Calculated properties

crystal  system  theory  remark  ¹¹⁵In isotropic hyperfine coupling constant [MHz]  weakest principal hyperfine coupling to the indium-115 nucleus [MHz]  ¹¹⁵In hyperfine coupling tensor principal component (intermediate in magnitude) [MHz]  largest-magnitude principal value of the ¹¹⁵In hyperfine tensor [MHz]
amorphous InGaZnO4 of low density (5.53 g/cm³)  In atom (neighbours O at 2.14, 2.16, 2.18, 2.22 and 2.31 Å; nearest metal Ga at 3.11 Å; 2.08 Å from the defect) at an O vacancy (charge +1; the missing O was bonded to 2 In and 1 Zn; nearest metals In at 2.1 Å, In at 2.1 Å, Zn at 2.7 Å, Zn at 3.6 Å and Zn at 3.7 Å)  LAK on r2SCAN geometries  not checked against measurements; a learned potential made the glass; it may ionize in a larger cell; the isotropic part lacks core polarization; this form is never the stable one in HSE06  1457  1414  1416  1540